{"compound": "WO3", "space_group": "Pm-3m", "system": "-4.5% uniaxial strain along [001], other dimensions held", "method": "GW (G0W0@PBE)", "calculated minimum direct band gap [eV]": 2.063, "experiment": "unstrained WO3 (P21/c): smallest direct gap 3.5 eV (direct optical gap, photoelectrochemical)"}
{"compound": "edgarbaileyite (Hg6Si2O7)", "system": "-1.6% strain applied along the [100] axis", "method": "HSE06@PBE", "calculated minimum direct band gap [eV]": 2.649}